Simulation summary

With r2SCAN+rVV10, we obtain for K₃Pb₂CeSe₆ (space group #12) a color coordinate L* of 49, a CIE 1976 a* coordinate of 9, a CIELAB b* of -9 and a C*ab of 12.
With r2SCAN+rVV10, we obtain for Tl2CuCdBr6 (space group I4/m) a net magnetization of 0.00 μB/atom.
Calculations on CaBi₂TiO₆ (space group #146) with r2SCAN yield a G of 25.3 GPa, a Young's modulus of 68.9 GPa, a Poisson's ratio of 0.36, a mass per unit volume of 7.09 g/cm3, an inverse volume compressibility of 74.2 GPa and a universal anisotropic index of 3.5.
With r2SCAN, we obtain for Y3RhCu2 (space group P4/mmm) a small-sphere absorption in water over the 400–700 nm range of 27 μm²/μm³ and a small-sphere absorption in water over the 700–1350 nm range of 7.2 μm²/μm³.
Calculations on KNa₃Cd₄F₁₂ (space group #204) with r2SCAN yield an average Bader volume per K atom of 18.9 Å3, an average Bader volume per Na atom of 9.2 Å3, an average Bader volume per Cd atom of 14.2 Å3 and an average Bader volume per F atom of 16.0 Å3.
Calculations on ZnO (space group P63mc) with r2SCAN yield a G of 41.4 GPa, a Young's modulus of 114 GPa, a Poisson's ratio of 0.37, a mass per unit volume of 5.73 g/cm3, an inverse volume compressibility of 150 GPa and a universal anisotropic index of 0.26. In the lab, ZnO (hexagonal, P63mc) shows a Young's modulus of 122 GPa (293 K, polycrystal average from single-crystal data) and a Poisson's ratio of 0.358 (293 K, polycrystal average from single-crystal data). In the lab, ZnO (wurtzite, P63mc) shows a shear modulus of 45.55 GPa (single crystal, 293 K, Hill average from single-crystal constants, ultrasonic pulse). In the lab, ZnO (zincite, P63mc) shows a density of 5.68 g/cm³ (from specific gravity) and a bulk modulus of 142.6 GPa (single crystal, 298 K, adiabatic, constant electric field).
With r2SCAN, we obtain for CaYPd₂In₄ (space group #38) a cell volume per atom of 22.4 Å3/atom.
Calculations on Y₃AlTe (space group #12) with r2SCAN+rVV10 yield an average Bader volume per Y atom of 21.1 Å3, an average Bader volume per Al atom of 36.5 Å3 and an average Bader volume per Te atom of 43.8 Å3.